DFT results

[r²SCAN+rVV10] parallel bilayer of GaSe-type AlSe on GaSe in AbbA CaaC stacking, registry given bottom first, anions in caps, strained to a shared lattice constant a (remark: not checked against measurements): energy relative to AbbA BccB stacking = -0.06 meV per unit cell, interlayer spacing between the facing atomic planes = 3.342 Å, electrostatic potential step (vacuum above minus below) = 40.8 mV, interlayer shear mode of rigid layers = 13.6 cm-1, interlayer breathing mode of rigid layers = 26.3 cm-1, electron transfer from the lower layer to the upper = -1.19 ×10¹² cm⁻²